Q: What does r2SCAN+rVV10 give for an unsupported 5-cation-layer HfO2 (-111) slab cleaved from the monoclinic P21/c phase (4 HF(ads) per side per cell, cell area 44 Å²) (remark: not checked against measurements)?
A: The change from the bulk in the spacing between cation layers 1 and 2 (counted from the surface, mean of both faces) is 0.9 % and the change from the bulk in the spacing between cation layers 2 and 3 (counted from the surface, mean of both faces) is 0.5 %.

Q: What does r2SCAN+rVV10 give for a freestanding (001)-oriented tetragonal Hf0.5Zr0.5O2 (P42/nmc) thin film with a thickness of 6 cation layers (1 O replaced (2 F for each) per 26 Å² surface cell per side, layer-by-layer Hf/Zr ordering, indices of the 3.6 × 3.6 × 5.2 Å bulk cell) (remark: not checked against measurements; the film left that phase as it relaxed, and what it became depends on the search)?
A: The change from the bulk in the spacing between cation layers 1 and 2 (counted from the surface, mean of both faces) is 2.9 %, the change from the bulk in the spacing between cation layers 2 and 3 (counted from the surface, mean of both faces) is 3.3 % and the change from the bulk in the spacing between cation layers 3 and 4 (counted from the surface, mean of both faces) is 2.8 %.

Task: estimate the r2SCAN+rVV10 result for a free-standing (111) film of 5 cation layers cut from polar orthorhombic (Pca21) ZrO2 (polar axis c, with 1 × (F⁻ added on the positive face and O replaced by F on the negative face) per 46 Å² cell) (remark: not checked against measurements).
Answer: change from the bulk in the spacing between cation layers 1 and 2 (counted from the polarization's positive face) 0.1 %, change from the bulk in the spacing between cation layers 2 and 3 (counted from the polarization's positive face) -0.2 %, change from the bulk in the spacing between cation layers 3 and 4 (counted from the polarization's positive face) 0.2 % and change from the bulk in the spacing between cation layers 4 and 5 (counted from the polarization's positive face) -0.4 %